orthorhombic Sr$_{2}$ZnSb$_{2}$ (Ibam), tin incorporated on the antimony sublattice, 1-in-12 replacement / MACE-MPA-0 (machine-learned potential) / substitution energy 1.01 eV